First-principles data

InMoTi2 [F-43m] by r²SCAN → formation energy 0.01 eV per atom
GdSbO4 [I41/a] by r²SCAN → formation energy -2.52 eV per atom
WInO4 [P-1] by r²SCAN → formation energy -2.04 eV per atom
CdBaGe [P-6m2] by r²SCAN → formation energy -0.56 eV per atom
Dy3O4Br [Cmcm] by GGA-PBE → formation energy -3.33 eV per atom
cobaltic fluoride [P42/mnm] by r2SCANh → formation energy -2.28 eV per atom [expt.: CoF3 (R-3c): formation enthalpy -790 kJ/mol, or -2.05 eV/atom (298 K)]
Pt3Hf5 [P63/mcm] by r²SCAN → formation energy -0.92 eV per atom
Al8Co4Mn [I4/mmm] by r²SCAN → formation energy -0.31 eV per atom
Hf4Mn5Fe3 [Amm2] by r²SCAN → formation energy -0.16 eV per atom
MnFe4CoSi2 [R3m] by r²SCAN → formation energy -0.24 eV per atom
YbSb2O4Cl [Pnc2] by r²SCAN → formation energy -2.08 eV per atom
CdCuTlS2 [I-4m2] by r²SCAN → formation energy -0.42 eV per atom
Pd2OCl2 [I41/amd] by r²SCAN → formation energy -0.61 eV per atom
Cu4PtCe [F-43m] by r²SCAN → formation energy -0.35 eV per atom
Ni2PdCl6 [P21/m] by r2SCAN+rVV10 → formation energy -0.96 eV per atom
Mg2HgF6 [P-31m] by GGA-PBEsol → formation energy -2.79 eV per atom
ZnCdBa [Imm2] by r²SCAN → formation energy -0.28 eV per atom
MnThLiGe2 [P42/mmc] by r²SCAN → formation energy -0.61 eV per atom
sodium tetrafluoroscandate [P3] by r²SCAN → formation energy -3.82 eV per atom
Zr2Hf4N [C2/m] by r²SCAN → formation energy -0.59 eV per atom
CsRbS [F-43m] by GGA-PBE → formation energy -1.01 eV per atom
Ca2Pd2Ga [C2/c] by r2SCAN+rVV10 → formation energy -0.78 eV per atom
potassium metaphosphate [Cmc21] by GGA-PBE → formation energy -2.25 eV per atom [expt.: KPO3 (monoclinic, P21/c): formation enthalpy -1246 kJ/mol]
Be9Co2Si [P-4m2] by r²SCAN → formation energy -0.22 eV per atom